| Crystal | Symmetry | System | Method | Remark | Result |
|---|---|---|---|---|---|
| Ag2ZnSiTe4 | I-42m | - | MACE-MPA-0 (machine-learned potential) | without LO-TO splitting | highest phonon wavenumber at q = 0 (without LO–TO splitting) 299 cm^-1 |
| HfMn3Ga8 intermetallic | P3m1 | at 3 GPa | SevenNet-l3i5 (machine-learned potential) | - | mean atomic volume 15.9 Å³ per atom |
| Sc2Zn intermetallic | I4/mmm | - | DFT (r2SCAN) | - | mean atomic volume 20.9 Å³ per atom |
| CoNi3SiGe | P3m1 | at 3 GPa | MS2 | - | N(E) within ~0.2 eV of EF 0.558 states/eV per atom |
| gallium aluminum phosphide Ga2AlP3 | P3m1 | - | DFT (LDA) | - | calculated min. direct gap 1.712 eV |
| ZrTi7S8 | P-6m2 | - | DFT-PBEsol | - | mean atomic volume 14.7 Å³ per atom |
| HfGa12 intermetallic | Fm-3m | - | DFT-PBEsol | doubtful: two programs disagree under PBEsol | mean atomic volume 22.0 Å³ per atom |
| calcium zirconium oxide | R-3c | - | DFT (LDA) | - | effective mass of electrons 0.68 m0 |
| NbW intermetallic | Cmmm | - | DFT-PBEsol | - | N(E) within ~0.4 eV of EF 0.721 states/eV per atom |
| silver palladium oxide Ag2PdO2 | Immm | +2% biaxial strain in the (010) plane | DFT (LDA) | - | lowest optical-branch frequency at the BZ center (negative for an imaginary mode) 27.89 cm^-1 |
| MoSn3S6Se2 | C2/m | - | MACE-MPA-0 (machine-learned potential) | - | lowest optical-branch frequency at the BZ center (negative for an imaginary mode) -67.29 cm^-1 |
| lead mercury magnesium telluride PbHg2MgTe4 | R3m | - | SOGGA | - | calculated min. direct gap 0.266 eV |